Computed values

Ca2FeNb2O8 (C2/c) was studied in r2SCAN+U, where its magnetic moment at the Fe site equals 3.43 μ_B. Within DFT-r2SCAN, Sc3SiC (Cmcm) is found to have a net magnetic moment μ of 0.23 μB/atom. Within r2SCAN with spin–orbit coupling, Rb3I2Br (Immm) is found to have a SOC-induced valence-band spin splitting of 0.00 meV, a linear spin-splitting coefficient for holes of 0.00 eV Å, a spin-orbit-induced spin splitting in the conduction band of 0.00 meV and a spin-splitting parameter α of the conduction band of 0.00 eV Å. rhombohedral Y3MnAu5 (R-3) was studied in DFT-r2SCAN, where its worst-axis ρ0λ equals 38.1 ×10⁻¹⁶ Ω m². rhombohedral La2Fe3Ni (R-3m) was studied in DFT-r2SCAN, where its plasma frequency equals 2.18 eV, its root-mean-square Fermi velocity equals 1.65 ×10⁵ m/s, its λ × ρ0 equals 19.5 ×10⁻¹⁶ Ω m², its ħω_p,min equals 1.47 eV, its plasma frequency along the direction where it is highest equals 2.45 eV and its resistivity × MFP along the best axis equals 15.9 ×10⁻¹⁶ Ω m². cubic K4Pa3NpO12 (Im-3m) was studied in DFT-r2SCAN, where its enthalpy of formation equals -3.27 eV per atom. Within DFT-r2SCAN, Sc2Zn3Ga4 (Cmce) is found to have an imaginary part of the interband dielectric function at 3 eV of 18 and an imaginary part of the interband dielectric function at 5 eV of 8.7. Within DFT-r2SCAN, CuAl (Cmcm) is found to have a 400–700 nm absorption cross section per volume of a sphere in water in the small-particle limit of 12 μm²/μm³ and a 700–1350 nm absorption cross section per volume of a sphere in water in the small-particle limit of 3.4 μm²/μm³. orthorhombic NaCuHfSe3 (Pnma) was studied in DFT-r2SCAN, where its effective mass of holes in the b direction equals 0.34 mₑ and its c-axis hole mass mh,c equals 1.9 mₑ. Within DFT-r2SCAN, Sc2Nb2C3 (C2/m) is found to have a minimum Nb–C interatomic distance of 2.13 Å and a minimum Sc–C interatomic distance of 2.24 Å. monoclinic Ba3Al2Se6 (C2/c) was studied in r2SCAN+rVV10, where its C11 equals 83.7 GPa, its C12 equals 16.7 GPa, its C13 equals 15.7 GPa, its C22 equals 64.9 GPa, its C23 equals 25.8 GPa and its C33 equals 47.1 GPa. Within DFT-r2SCAN, triclinic VW4Mo2 (P-1) is found to have an absolute value of eQV_zz/h at the molybdenum nucleus of 0.533 MHz and a highest zero-field quadrupole resonance frequency of the Mo nuclei of 0.155 MHz.